{"formula": "HfPtS3Se", "sg": "Pm", "case": "sheet, 2L", "xc": "GLLB-SC", "mean electron effective mass [m_e]": 0.40}
{"formula": "Mn3Fe3Pt2Ni2", "sg": "P4mm", "xc": "DFT-r2SCAN", "density of states within about 0.4 eV of the Fermi level [states/eV per atom]": 0.607, "spin polarisation near the Fermi level [%]": -22.15, "largest spin moment on one atom [μB]": 3.827}
{"formula": "(100) Cu3InSe4 surface", "sg": "I-42m", "case": "d_slab = 5.6 Å", "xc": "HISS", "ionization energy [eV]": 5.6}
{"formula": "TiAl3-type VPt3", "case": "vanadium-site Fe (Fe_{V}), site fraction 1/9", "xc": "PET-OMat-S (machine-learned potential)", "substitution energy [eV]": 1.2}
{"formula": "BaLaPt8B2", "sg": "P6/mmm", "case": "neutral Pt vacancy (VPt) (6-fold site), supercell of 36 atoms", "xc": "DFT-r2SCAN", "density of states within about 0.4 eV of the Fermi level [states/eV per atom]": 0.351}
{"formula": "MgSc2SnO6", "sg": "P-3m1", "case": "(10-10) surface, 5.8 Å film", "xc": "HSEsol", "calculated band gap [eV]": 2.9}
{"formula": "GeCr2VSe6", "sg": "R3", "xc": "OFR2", "density of states within about 0.4 eV of the Fermi level [states/eV per atom]": 0.376, "spin polarisation near the Fermi level [%]": 50.47, "largest spin moment on one atom [μB]": 3.010}
{"formula": "Ba3Sr4O7", "sg": "Immm", "case": "O-site P (PO) (site 4 of 4), site fraction 1/14", "xc": "r2SCAN+D3(BJ)", "net spin moment of the cell [μB]": 1, "largest spin moment on one atom [μB]": 0.618}
{"formula": "Cd7S3Se2Te2", "sg": "Imm2", "case": "Te-site Br (BrTe), site fraction 1/4", "xc": "r2SCAN+D3(BJ)-ATM", "remark": "doubtful: it includes the strain energy of another functional's geometry", "substitution energy [eV]": 0.3}
{"formula": "A15 Ti3Au", "case": "Au-site Hf (HfAu), site fraction 1/8", "xc": "DFT-PBEsol", "substitution energy [eV]": 2.6}
{"formula": "InGeTe", "sg": "R-3m", "case": "sheet, 1 ML", "xc": "TASK", "ionization energy [eV]": 5.3}
{"formula": "(11-20) MgYPd4Sn2 surface", "sg": "R-3m", "case": "d_slab = 4.6 Å", "xc": "r2SCAN+D3(BJ)-ATM", "calculated band gap [eV]": 0.0}
{"formula": "(10-10) Sc3PtZn3Si2 surface", "sg": "P-62m", "case": "d_slab = 16.9 Å", "xc": "DFT-HSE06", "work function [eV]": 3.4}
{"formula": "(110) Ta5Mo4 surface", "sg": "I4/mmm", "case": "d_slab = 6.8 Å", "xc": "DFT-HSE06", "density of states within about 0.2 eV of the Fermi level [states/eV per atom]": 0.677}
{"formula": "RbKAuSb", "sg": "Amm2", "case": "Au-site Ni (NiAu), site fraction 1/8", "xc": "DD-RSH-CAM", "remark": "doubtful: the step to a band edge, which was taken from another method's bands, may not hold here", "calculated widest gap near the Fermi level [eV]": 1.826, "calculated gap between filled and empty levels [eV]": 1.826}
{"formula": "K2Na2ThO4", "sg": "C2/m", "case": "(001) surface, 14.2 Å film", "xc": "DFT-HSE06", "calculated band gap [eV]": 2.6}